First-principles data

| compound | space group | functional | calculated largest energy gap near the Fermi level [eV] | calculated occupied-unoccupied gap [eV] |
|---|---|---|---|---|
| sodium calcium silver bromide NaCa2AgBr6 | R3 | DD-PBE0 | 5.616 | 5.616 |
| Ge3Sn2SiN8 | Pm | DFT (LDA) | 1.447 | 1.447 |